DFT results

Within r²SCAN, the Al_{Ga} defect in BaCaZn2Ga2 [P-3m1, No. 164] (1 in every 8 substituted) is found to have a DOS within ~0.4 eV of E_F of 0.451 states/eV per atom.
The Ag_{Zn} defect in ZnO (zinc monoxide) [P3m1, No. 156] (1 in every 18 substituted) was studied in optB88-vdW, where its total magnetization of the cell equals 0.997 Bohr magnetons and its largest atomic spin magnetic moment equals 0.272 Bohr magnetons.
Ru substituting for Zn in Cu2ZnSnS4 [I-42m] (1 in 5) was studied in MACE-MPA-0 (machine-learned potential), where its substitution energy equals 2.06 eV.
Hf2Au3 [I4/mmm, No. 139] was studied in PET-OMat-S (machine-learned potential), where its volume equals 19.2 Å³ per atom.